DFT results

Fr2TlEuF6 [Fm-3m] by r2SCAN meta-GGA -> magnetization M 0.0 μ_B/atom
ScMgPtAg [F-43m] by r2SCAN meta-GGA -> modulus of elasticity in shear 38.1 GPa, modulus of elasticity in tension 103 GPa, negative ratio of transverse to axial strain 0.35, ρ_calc 8.79 g/cm^3, bulk modulus (K) 110 GPa, universal anisotropy index A^U 0.70
TaCr2B6 [P6/mmm] by r2SCAN meta-GGA -> unscreened Drude plasma frequency ħω_p 3.74 eV, minimum unscreened plasma energy over polarizations 3.05 eV, lowest bulk plasmon energy 23.08 eV, plasmonic figure of merit −ε′/ε″ at 633 nm 0.28, solar absorptivity of the opaque material 42 %, T_vis of a 10 nm film 27 %
Ca8P5H [I-4] by r²SCAN shifted to the HSE06 gap -> theoretical blueshift of the absorption onset from the bandgap 0.29 eV, photon energy at which the direct absorption coefficient reaches 10 μm⁻¹ 2.78 eV, coefficient of direct absorption for 589 nm light 0.00 per μm, ideal solar cell efficiency for a 0.5 μm thick absorber with direct absorption only 11.3 %
Cu2CdSiSe2S2 [Fmm2] by r2SCAN meta-GGA -> electric field gradient Vzz at Cu 1.73 ×10²¹ V/m², EFG asymmetry parameter η at the Cu site 0.36, Cu quadrupolar coupling constant CQ (absolute value) 9.20 MHz, max. NQR freq. (Cu) 4.70 MHz, electric field gradient Vzz at Cd 7.15 ×10²¹ V/m², EFG asymmetry parameter η at the Cd site 0.23
KLiPO3F·H2O [P21/c] by r2SCAN meta-GGA -> hole effective mass along the b axis 28 m0, hole eff. mass (22° from bc-plane normal) 28 m0
In7Sn5Bi [Cm] by r2SCAN meta-GGA -> g(EF) 0.43 per eV per atom
Rb2HfSi3O9 [P63/m] by r2SCAN meta-GGA -> density of states effective mass for electrons 0.46 m0, effective density of states at the conduction band edge at 300 K 7.8e+18 cm^-3, gap to the next-higher conduction band 0.82 eV, mh 5.8 m0, effective hole mass for density of states calculations 11 m0, effective density of states in the valence band at 300 K 9.2e+20 cm^-3
TlHg3Se2 [C2/m] by r²SCAN+rVV10 -> Tl 6s partial density of states at the Fermi level per eV per Tl atom 0.001, Tl 6p partial density of states at the Fermi level per eV per Tl atom 0.004, Hg 5d partial density of states at the Fermi level per eV per Hg atom 0.00, Se 4p partial density of states at the Fermi level per eV per Se atom 0.003
Na2YPaSe4 [P2/m] by r²SCAN+rVV10 -> volume 25 A^3/atom
Ni2Pd5Al [Pbam] by r2SCAN meta-GGA -> volume 14 A^3/atom
Mg2B [R3m] by r2SCAN meta-GGA -> modulus of elasticity in shear 42.7 GPa, modulus of elasticity in tension 106 GPa, negative ratio of transverse to axial strain 0.24, ρ_calc 2.08 g/cm^3, bulk modulus (K) 65.7 GPa, universal anisotropy index A^U 2.5